| crystal | space group | method | result |
|---|---|---|---|
| Cr1 S6 Sb2 | C2/m | r²SCAN+rVV10 | occupied S 3p band center relative to the Fermi level -3.40 eV |
| Au1 Bi1 C2 Sc4 | P-6m2 | r2SCAN meta-GGA | occupied Bi 6s band center relative to the Fermi level -11.43 eV; number of electrons in occupied 6p states per Bi atom 3.6; occupied Bi 6p band center relative to the Fermi level -3.19 eV |
| Bi4 Cd1 Ga4 S1 | R3m | r²SCAN+rVV10 | occupied Bi 6s band center relative to the Fermi level -11.34 eV; number of electrons in occupied 6p states per Bi atom 3.3; occupied Bi 6p band center relative to the Fermi level -2.96 eV; number of electrons in occupied 3p states per S atom 5.0; occupied S 3p band center relative to the Fermi level -4.08 eV |
| Ge3 S4 Se1 Y8 | R-3m | r2SCAN meta-GGA | occupied Se 4p band center relative to the Fermi level -4.76 eV; number of electrons in occupied 3p states per S atom 4.7; occupied S 3p band center relative to the Fermi level -4.97 eV |
| C3 Ge3 Sc2 Ti4 | C2/c | r2SCAN meta-GGA | occupied Ge 4p band center relative to the Fermi level -2.95 eV; number of electrons in occupied 2p states per C atom 3.4; occupied C 2p band center relative to the Fermi level -3.18 eV |
| Ge1 La6 Te5 | C2/m | r²SCAN+rVV10 | occupied Ge 4p band center relative to the Fermi level -1.70 eV; number of electrons in occupied 5s states per Te atom 1.6; occupied Te 5s band center relative to the Fermi level -12.12 eV; number of electrons in occupied 5p states per Te atom 4.4; occupied Te 5p band center relative to the Fermi level -3.86 eV |
| P1 Se1 Th1 | P4/nmm | r2SCAN meta-GGA | occupied Se 4p band center relative to the Fermi level -3.92 eV |
| EuPb2Bi | P4/mmm | r²SCAN+rVV10 | occupied Pb 6p band center relative to the Fermi level -2.55 eV; number of electrons in occupied 6s states per Bi atom 1.7; occupied Bi 6s band center relative to the Fermi level -10.94 eV; number of electrons in occupied 6p states per Bi atom 3.2; occupied Bi 6p band center relative to the Fermi level -2.56 eV |
| Ag1 S1 Sb1 Se1 | P4/mmm | r2SCAN meta-GGA | occupied Se 4p band center relative to the Fermi level -3.14 eV; number of electrons in occupied 3p states per S atom 4.6; occupied S 3p band center relative to the Fermi level -3.89 eV |
| InBi3 | C222 | r²SCAN+rVV10 | occupied Bi 6p band center relative to the Fermi level -2.71 eV |
| K2MgU2Te6 | C2/m | r²SCAN+rVV10 | occupied Te 5s band center relative to the Fermi level -10.56 eV; number of electrons in occupied 5p states per Te atom 4.6; occupied Te 5p band center relative to the Fermi level -2.14 eV |
| Cr2 Ge1 Te6 Tl2 | C2/m | r²SCAN+rVV10 | occupied Ge 4s band center relative to the Fermi level -7.81 eV; number of electrons in occupied 4p states per Ge atom 2.3; number of electrons in occupied 5s states per Te atom 1.8; occupied Te 5s band center relative to the Fermi level -11.04 eV; number of electrons in occupied 5p states per Te atom 4.3; occupied Te 5p band center relative to the Fermi level -2.50 eV |